ScO(OH) (scandium oxide hydroxide) (#31), (010) surface; r2SCAN+rVV10; surface energy 0.90 J/m^2
As16S17 (#1), (011) surface; r2SCAN+rVV10; surface energy 0.15 J/m^2
Mn3Sn (#225), (110) surface; r²SCAN; surface energy 0.99 J/m^2
Cr2GaV3 (#164), (01-11) surface, no spin; GGA-PBEsol; surface energy 3.02 J/m^2
CaCdTe4Zn2 (#121), (102) surface; r2SCAN+rVV10; surface energy 0.38 J/m^2
GeLi2S4Sn (#121), (211) surface; r²SCAN; surface energy 0.39 J/m^2
Pt3In2 (P63/mmc), (10-13) surface; r²SCAN; surface energy 1.31 J/m^2
ThWB4 (Cmmm), (010) surface; r²SCAN; surface energy 2.33 J/m^2